Calculated properties

Crystal; Symmetry; Case; Method; Remark; Work function [eV]
ScGeSe (100) surface; P4/nmm, no. 129; 11.0 Å film; DFT-r2SCAN; -; 4.4
Sc3Co2Zn (101) surface; P4/mmm, no. 123; 5.9 Å film; DFT-PBEsol; -; 3.5
RuNi (11-20) surface; P3m1, no. 156; 7.9 Å film; DFT-PBEsol; -; 4.6
TaNi7As2; I4/mmm; (100) surface, 5.5 Å film; DFT-PBEsol; -; 4.6
Cs2RuCl6; Fm-3m; (110) surface, 3.6 Å film; DFT-PBEsol; -; 5.4
HfTi2Te6; P-31m, no. 162; atomically thin sheet, 2 layers; HSE06+D3(BJ); doubtful; 4.8
Ti2NbZn (100) surface; I4/mmm, no. 139; 3.9 Å film; TM; -; 4.0
ZrPd6Au2 (100) surface; C2/m, no. 12; 4.2 Å film; DFT-PBEsol; -; 5.2
Sc5Bi (010) surface; Cmmm, no. 65; 13.9 Å film; HISS; -; 3.7
ZrSeTe; -; neutral Te vacancy in a sheet, 48-atom cell; DFT-PBEsol; doubtful; 4.9
Ni2Au3CuSn6 (11-20) surface; P-31m, no. 162; 7.2 Å film; DFT-PBEsol; -; 4.2
LaTaGe (100) surface; P4/nmm, no. 129; 6.1 Å film; BEEF-vdW; -; 3.5